First-principles data

Co3Pd2 (P-3m1); EAM (force field); lowest optical phonon at the zone centre (negative if imaginary) 34.95 cm⁻¹
RbAgSiH6 (P312); SevenNet-0+D3(BJ) (machine-learned potential); lowest optical phonon at the zone centre (negative if imaginary) -110.2 cm⁻¹
Sn3Bi2Se3Te3 (C2/m); MACE-MPA-0 (machine-learned potential); lowest optical phonon at the zone centre (negative if imaginary) -44.81 cm⁻¹
BiGaTeO6 (P312); PET-OMAD-S+D3(BJ) (machine-learned potential); lowest optical phonon at the zone centre (negative if imaginary) 103.0 cm⁻¹
Co6PtNi5 (Immm); EAM (force field); lowest optical phonon at the zone centre (negative if imaginary) 94.53 cm⁻¹
NaRuS2 (P-3m1); PET-OMat-S (machine-learned potential); lowest optical phonon at the zone centre (negative if imaginary) 117.6 cm⁻¹
Pt2PbSn (Fdd2); PBEsol; lowest optical phonon at the zone centre (negative if imaginary) 42.87 cm⁻¹
V3Nb2 (R-3m); SevenNet-l3i5 (machine-learned potential); lowest optical phonon at the zone centre (negative if imaginary) 89.82 cm⁻¹
antiperovskite La3InN (Pm-3m); r2SCAN; lowest optical phonon at the zone centre (negative if imaginary) 81.52 cm⁻¹
Sr2LiAuP2 (Pmm2); PBEsol; lowest optical phonon at the zone centre (negative if imaginary) 46.03 cm⁻¹
Ta5VAu2 (P-4m2); MACE-MPA-0 (machine-learned potential); lowest optical phonon at the zone centre (negative if imaginary) 56.31 cm⁻¹
Zr8Ru3Zn (P4/mmm); r2SCAN; lowest optical phonon at the zone centre (negative if imaginary) 43.03 cm⁻¹
Ni6FeIr (P-3m1); MACE-MPA-0 (machine-learned potential); lowest optical phonon at the zone centre (negative if imaginary) 89.66 cm⁻¹
TiRuFeAl (F-43m); r2SCAN; lowest optical phonon at the zone centre (negative if imaginary) 164.5 cm⁻¹
Sc6Zn5Al (Cmmm); PET-MAD-S 1.6 (machine-learned potential); lowest optical phonon at the zone centre (negative if imaginary) 69.54 cm⁻¹
Al4PAsBiSb (Pm); PET-MAD-S 1.6+D3(BJ) (machine-learned potential); lowest optical phonon at the zone centre (negative if imaginary) 43.14 cm⁻¹
Sn3As4 (P-43m), at 1 GPa; r2SCAN; lowest optical phonon at the zone centre (negative if imaginary) 58.88 cm⁻¹
TiIrCoCu (Pmmm); MACE-MPA-0 (machine-learned potential); lowest optical phonon at the zone centre (negative if imaginary) 131.0 cm⁻¹
Li2MgSnSe4 (I-4); MACE-MPA-0 (machine-learned potential); lowest optical phonon at the zone centre (negative if imaginary) 64.87 cm⁻¹
Zr3CN2 (P-3m1); PET-OMat-S (machine-learned potential); lowest optical phonon at the zone centre (negative if imaginary) 76.71 cm⁻¹
Mn3Pt12Cu (P4/mmm); PBEsol; lowest optical phonon at the zone centre (negative if imaginary) 49.79 cm⁻¹
Sc4ZrN (C2/c); MACE-MPA-0 (machine-learned potential); lowest optical phonon at the zone centre (negative if imaginary) 91.70 cm⁻¹
TaNbSi2P2 (Pm); PBEsol; lowest optical phonon at the zone centre (negative if imaginary) 65.12 cm⁻¹
C10H6B2F4N4 (C2/m), P = 4 GPa; MACE-MPA-0+D3(BJ) (machine-learned potential); lowest optical phonon at the zone centre (negative if imaginary) 20.14 cm⁻¹
C26H10F4S4 (P2_1/c); r2SCAN+D3(BJ); lowest optical phonon at the zone centre (negative if imaginary) 20.11 cm⁻¹
C4H10O (P1), P = 1.5 GPa; r2SCAN+D3(BJ); lowest optical phonon at the zone centre (negative if imaginary) 75.09 cm⁻¹
LaAgAuGa2 (P4/nmm); rVV10; lowest optical phonon at the zone centre (negative if imaginary) 26.94 cm⁻¹
Co2Ag2CuIr (C2/m); PBEsol; lowest optical phonon at the zone centre (negative if imaginary) 34.88 cm⁻¹
SrZrIrAl (F-43m); MACE-MPA-0 (machine-learned potential); lowest optical phonon at the zone centre (negative if imaginary) 90.59 cm⁻¹
Ni2Si (Fm-3m); PET-OMat-S (machine-learned potential); lowest optical phonon at the zone centre (negative if imaginary) 243.4 cm⁻¹
KLiZnTe2 (I-4m2); r2SCAN; lowest optical phonon at the zone centre (negative if imaginary) 70.09 cm⁻¹
TlTaO4 (P2/c); PBEsol; lowest optical phonon at the zone centre (negative if imaginary) 81.06 cm⁻¹; mean electronic relative permittivity 6.112; long-wavelength refractive index (mean over directions) 2.472